Computed values

We ran PBE+D3(BJ) on TaNb3Se8 (space group P3m1) (remark: doubtful) and found that its average DOS within approximately ±0.4 eV of the Fermi level is 0.695 states/eV per atom.